Computed values

We ran r2SCAN+rVV10 on InB₃P₄ [P3m1, No. 156] and found that its formation energy per atom is -0.19 eV atom⁻¹.
When Nb3WCo2Ge3 [Amm2] is calculated with AM05 (remark: doubtful: it includes the strain energy of another functional's geometry), the formation energy per atom is -0.41 eV atom⁻¹.
We ran BLYP on NbCu2 [P6/mmm] and found that its formation energy per atom is 0.01 eV atom⁻¹.
When CuInTlCl₂Br₂ [Cmmm, No. 65] is calculated with SG4 (remark: doubtful: it includes the strain energy of another functional's geometry), the formation energy per atom is -0.63 eV atom⁻¹.
When Cd8SeS3Te4 [C2] is calculated with PET-OMat-S (machine-learned potential), the formation energy per atom is -0.54 eV atom⁻¹.
We ran SCAN on GaIn₂Zr [I4/mmm, No. 139] (remark: doubtful: it includes the strain energy of another functional's geometry) and found that its formation energy per atom is -0.45 eV atom⁻¹.
When Ni₇Fe₂ [P6̄2m, No. 189] is calculated with DFT (r2SCAN), the formation energy per atom is -0.01 eV atom⁻¹.
When Ga2B4N3As3 [Amm2] is calculated with r2SCAN+D3(BJ), the formation energy per atom is 0.05 eV atom⁻¹.
When CuAu₃ [Pmmn, No. 59] is calculated with WC, the formation energy per atom is -0.01 eV atom⁻¹. In experiments on CuAu3 (phase not stated), the formation enthalpy is -16.1 kJ/mol (298 K).
When Sn₂InCo₃ [P4mm, No. 99] is calculated with r2SCAN+rVV10, the formation energy per atom is 0.18 eV atom⁻¹.
When Ba4SiCl4 [C2/m] is calculated with DFT-PBEsol, the formation energy per atom is -1.84 eV atom⁻¹.
We ran DFT-PBEsol on Sb₃NbO₇ [C222₁, No. 20] and found that its formation energy per atom is -1.76 eV atom⁻¹.
When Nb₆ZrHfN₈ [Fmmm, No. 69] is calculated with SevenNet-0 (machine-learned potential), the formation energy per atom is -1.15 eV atom⁻¹.
We ran rev-vdW-DF2 on MoHfSeTe₃ [P6̄m2, No. 187] and found that its formation energy per atom is -0.57 eV atom⁻¹.
We ran WC on Zn₄CdMgO₆ [P3, No. 143] (remark: doubtful: it includes the strain energy of another functional's geometry) and found that its formation energy per atom is -1.58 eV atom⁻¹.
When SnTe₃ [Cmcm, No. 63] is calculated with BEEF-vdW, the formation energy per atom is -0.07 eV atom⁻¹.